When Cd4SnS5 (110) (space group No. 139) (10.9 Å slab) is calculated with rev-vdW-DF2 (remark: doubtful: it includes the strain energy of another functional's geometry), the surface formation energy is 0.4 J/m².

When the (010) surface of Sc2Se3 (scandium sesquiselenide) (space group No. 11) (5.7 Å slab) is calculated with r2SCAN, the surface formation energy is 0.8 J/m².

When NbPd (110) (space group No. 123) (5.9 Å slab) is calculated with r2SCAN, the calculated band gap is 0.0 eV.

We ran HSE06 on the (11-20) surface of FePt2 (space group P63/mmc) (8.6 Å film) and found that its calculated band gap is 0.0 eV.

When a (001) thin film of RuIr3Co (thickness ≈ 10 Å, indices referred to the ordered cell) is calculated with LDA, the net magnetization is 0.2 μ_B/atom.

When the (100) surface of MgMnSi (space group P4/nmm) (3.8 Å film) is calculated with HSEsol, the calculated band gap is 0.0 eV.

When a nanosheet of SrTl2O2 (space group No. 166) (2L) is calculated with HSE06+D3, the CBM depth below vacuum is 2.7 eV.

We ran HSE06 on ScIrAu2 (space group No. 123) and found that its density of electronic states g(E) within roughly 0.4 eV on either side of the Fermi level is 0.136 states/eV per atom.

When AcOH (space group No. 166) is calculated with r2SCAN (remark: doubtful: it includes the strain energy of another functional's geometry), the formation energy per atom is -2.4 eV/atom.

When a neutral La vacancy (VLa) in CsLa2CuSe4 (space group No. 63) (32-atom simulation cell, with respect to the elemental phases) is calculated with PBEsol (remark: doubtful), the formation enthalpy is 7.3 eV.

We ran PBEsol on La3Pt2NiIn3 (10-10) (space group No. 189) (13.1 Å slab) and found that its work function φ is 2.9 eV.

When Ca4Al3Si (space group Pmm2) is calculated with sX-LDA, the density of electronic states g(E) within roughly 0.4 eV on either side of the Fermi level is 0.516 states/eV per atom.

When Ta2WCo5 (space group No. 47) is calculated with PBEsol, the density of electronic states g(E) within roughly 0.4 eV on either side of the Fermi level is 1.016 states/eV per atom.

When neutral antisite S on the Te sublattice (STe) in ordered ScTe0.5S0.5 (space group No. 160) (28-atom simulation cell, with respect to the elemental phases) is calculated with LDA (remark: doubtful: it includes the strain energy of another functional's geometry), the formation enthalpy is -0.8 eV.

We ran r2SCAN on La3Rh2AgIn3 (space group No. 157) and found that its density of electronic states g(E) within roughly 0.4 eV on either side of the Fermi level is 0.660 states/eV per atom.

We ran r2SCAN+D3(BJ) on I at the Se position (ISe) (site 5 of 6) in TaW3S2Se6 (space group No. 6) (site fraction 1/12) and found that its density of electronic states g(E) within roughly 0.4 eV on either side of the Fermi level is 0.298 states/eV per atom.

We ran HISS on ordered CsUO3Br0.5Cl0.5 (space group No. 6) and found that its calculated band gap is 4.6 eV.

We ran r2SCAN on neutral antisite P on the Al sublattice (PAl) (site 5 of 5) in InAl5N5P (space group No. 156) (periodic cell with 48 atoms) and found that its density of electronic states g(E) within roughly 0.4 eV on either side of the Fermi level is 0.050 states/eV per atom.

When Se at the Te position (SeTe) in LaYBiTe (space group No. 160) (site fraction 1/7) is calculated with optB88-vdW, the density of electronic states g(E) within roughly 0.4 eV on either side of the Fermi level is 0.510 states/eV per atom.

We ran N12 on TiTaW2 (110) (space group No. 216) (4.5 Å slab) and found that its work function φ is 4.2 eV.

We ran vdW-DF2 on a nanosheet of LaH2Cl and found that its CBM depth below vacuum is 4.2 eV.

When the (100) surface of Au2Al (space group Pnma) (6.8 Å film) is calculated with HSE06 (remark: doubtful: it includes the strain energy of another functional's geometry), the surface formation energy is 1.2 J/m².

When a nanosheet of ordered GaSe0.5S0.5 (space group No. 6) (1L nanosheet) is calculated with PBEsol+D3(BJ), the m_e* is 0.20 m0.

We ran PET-OMat-S (machine-learned potential) on NbV4Mn5 (110) (space group No. 123) (4.1 Å slab) and found that its surface formation energy is 2.6 J/m².

We ran r2SCAN on P at the Si position (PSi) (site 3 of 5) in ordered Sn0.5Ge0.1875Si0.3125 (space group No. 6) (site fraction 1/10) and found that its density of electronic states g(E) within roughly 0.4 eV on either side of the Fermi level is 0.140 states/eV per atom.

When a neutral W vacancy (VW) (site 1 of 2) in W2Ru3Ir3 (space group No. 6) (32-atom simulation cell, with respect to the elemental phases) is calculated with PET-OMat-S (machine-learned potential), the formation enthalpy is 3.8 eV.

We ran rVV10 on a nanosheet of MgBi2Te4 (space group No. 166) (1L nanosheet) and found that its CBM depth below vacuum is 4.3 eV.

When a neutral K vacancy (VK) (9-fold site) in KTaS5 (space group No. 14) (56-atom simulation cell, with respect to the elemental phases) is calculated with PET-MAD-S 1.6 (machine-learned potential), the formation enthalpy is 3.3 eV.

When Sc5PtIn4 (101) (space group No. 123) (9.6 Å slab) is calculated with r2SCAN+SOC, the density of electronic states g(E) within roughly 0.2 eV on either side of the Fermi level is 0.788 states/eV per atom.

When a neutral As-on-Cu antisite in BaCuBiAs (space group P4/nmm) (32-atom cell) is calculated with PBEsol, the density of electronic states g(E) within roughly 0.4 eV on either side of the Fermi level is 0.502 states/eV per atom.

We ran r2SCAN on a neutral Sn vacancy (VSn) (next to 4 Ge) in Sn3Ge8Si (space group No. 25) (24-atom simulation cell, with respect to the elemental phases) and found that its formation enthalpy is 2.7 eV.

We ran PBEsol+DMFT on the (110) surface of Fe3Al5 (space group P4/mmm) (4.1 Å film) and found that its maximum long-time d-shell magnetic moment in the paramagnetic phase is 1.710 μB, its highest instantaneous on-site magnetic moment of the d electrons is 2.258 μB and its QP mass enhancement is 3.650.